{"formula": "BN", "sg": "F-43m", "case": "(110) surface, 9.0 Å film", "xc": "HSE06@PBE", "electron affinity [eV]": 3.8, "experiment": "BN (cubic, F-43m): electron affinity -0.3 eV"}
{"formula": "orthorhombic NiAsP", "sg": "Pca2_1, no. 29", "xc": "LDA", "calculated band gap [eV]": 0.0}